Computed values

Formula & Case & Functional & Result \\
\hline
gaseous InMe2(AsH3) & name: (arsine)dimethylindium & ωB97X-D3(BJ) & In-C distance (center to ligand) 2.183 Å; In-As distance 2.864 Å; As-In-C angle 95 degrees; C-In-C angle 120 degrees \\
gaseous InMe2(iBu) & name: isobutyldimethylindium & ωB97X-D3(BJ) & In-C distance (center to ligand) 2.161 Å; smallest C-In-C angle 118 degrees; largest C-In-C angle 125 degrees \\